{"formula": "β-Si3N4", "case": "Al-O pair (Al_Si–O_i), charge +1, spin 1, about C1 symmetry, nucleus: N with 3 Si at 1.74 to 1.76 Å, 2.8 Å from the atom with the most spin", "xc": "HSE", "a_iso(¹⁴N) [MHz]": 4.56, "¹⁴N dipolar HFCC A_dip (A∥ = A_iso + 2A_dip) [MHz]": 3.99, "quadrupolar coupling constant CQ for nitrogen-14 [MHz]": -0.98, "η_EFG": 0.10, "spin density integrated over the atom's Voronoi cell [electrons]": 0.142, "atomic s spin population ρs (PAW sphere) [electrons]": 0.005}
{"formula": "wurtzite AlN", "case": "Si-for-N substitution (Si_N), charge +1, spin 1, about Cs symmetry, nucleus: N with 4 Al at 1.87 to 1.91 Å, 3.14 Å from the atom with the most spin, mean of 2 alike", "xc": "r²SCAN on HSE06 geometries", "remark": "in a test radical the isotropic part was over 25% off the all-electron value", "a_iso(¹⁴N) [MHz]": 7.32, "¹⁴N dipolar HFCC A_dip (A∥ = A_iso + 2A_dip) [MHz]": 2.14}
{"formula": "Si2N2O", "sg": "Cmc21", "case": "N on O's site, charge +1, spin 1, about Cs symmetry, nucleus: N with 3 Si at 1.69 to 1.74 Å, 2.79 Å from the atom with the most spin, mean of 2 alike", "xc": "HSE", "remark": "HSE06, which gave the structure, may spread the hole too far", "a_iso(¹⁴N) [MHz]": 0.71, "¹⁴N dipolar HFCC A_dip (A∥ = A_iso + 2A_dip) [MHz]": 1.53, "quadrupolar coupling constant CQ for nitrogen-14 [MHz]": -1.73, "η_EFG": 0.06, "spin density integrated over the atom's Voronoi cell [electrons]": 0.050, "atomic s spin population ρs (PAW sphere) [electrons]": 0.001}
{"formula": "wurtzite GaN", "sg": "P6_3mc", "case": "Sb-for-N substitution (Sb_N), charge +2, spin 1, about C1 symmetry, nucleus: N with 4 Ga at 1.91 to 1.98 Å, 3.16 Å from the atom with the most spin", "xc": "r²SCAN on HSE06 geometries", "remark": "the ground state is unsure; in a test radical the isotropic part was over 25% off the all-electron value", "a_iso(¹⁴N) [MHz]": 7.62, "¹⁴N dipolar HFCC A_dip (A∥ = A_iso + 2A_dip) [MHz]": 2.84}
{"formula": "c-BN", "case": "boron–nitrogen divacancy (V_B–V_N), charge +1, spin 1/2, about Cs symmetry, nucleus: N with 4 B at 1.56 to 1.59 Å, 2.45 Å from the atom with the most spin", "xc": "r²SCAN on HSE06 geometries", "remark": "in a test radical the isotropic part was over 25% off the all-electron value", "a_iso(¹⁴N) [MHz]": 7.58, "¹⁴N dipolar HFCC A_dip (A∥ = A_iso + 2A_dip) [MHz]": 2.41}